compound & system & functional & Cr-Cl distance [Å] & shortest chromium–water bond length [Å] & Cr–H2O bond length (max) [Å] \\
\hline
[CrCl(H2O)5]2+ cation in aqueous media & octahedral, spin multiplicity 4 & B3LYP-D4/C-PCM with no outer waters & 2.274 & 2.004 & 2.041 \\